When GaZnMg [#107] is calculated with WC, the ΔE_f is -0.02 eV atom⁻¹.
We ran SevenNet-0 (machine-learned potential) on KMgAsO4 [I-4] and found that its ΔE_f is -1.97 eV atom⁻¹.
When SnNS3 [#148] (uniaxial strain ∥ [11-20]: -3.6%, transverse dimensions constant) is calculated with HSE06, the D(E) averaged from about 0.2 eV below to about 0.2 eV above E_F is 0.134 states/eV per atom.
We ran HSE03 on Hf2NbV3N6 [#156] and found that its calculated electronic band gap is 0.00 eV.
We ran PET-OMat-S (machine-learned potential) on CoTaTi2 [#139] and found that its cell volume per atom is 15.4 A^3/atom.
When Nb4TiC4 [#87] (uniaxial strain ∥ [110]: +2%, transverse dimensions constant) is calculated with HSE03, the calculated electronic band gap is 0.00 eV.
In the lab, Se (rhombohedral (Se6 rings), R-3) at ambient pressure shows a band gap of 1.9 eV. When elemental selenium [#148] (1.5 GPa) is calculated with r2SCAN+D3(BJ), the calculated electronic band gap is 1.33 eV.
We ran LDA on W2Ru [I4/mmm] and found that its R at 589 nm is 61.26 %, its refractive index at a wavelength of 589 nm is 2.726, its extinction coefficient k at 589 nm is 3.777, its refractive index at a wavelength of 193 nm is 1.324 and its extinction coefficient k at 193 nm is 3.265.
We ran PET-MAD-S 1.6 (machine-learned potential) on Sn2MgSb2 [#166] (in the unit cell of MgSn2As2) and found that its G_VRH is 35.63 GPa, its Hill Young's modulus E_H is 94.48 GPa, its stiffness matrix element C11 is 139.9 GPa, its stiffness matrix element C12 is 56.45 GPa, its stiffness matrix element C13 is 78.04 GPa and its stiffness matrix element C33 is 110.0 GPa.
When Pb6SiS8 [#216] is calculated with SG4, the directionally averaged hole effective mass (harmonic mean) is 1.592 m0.
We ran AK13 on BiScPb2O6 [#225] (remark: doubtful) and found that its directionally averaged hole effective mass (harmonic mean) is 1.805 m0.
When AgNiBr6 [#12] is calculated with mBEEF (remark: doubtful: it includes the strain energy of another functional's geometry), the ΔE_f is -0.29 eV atom⁻¹.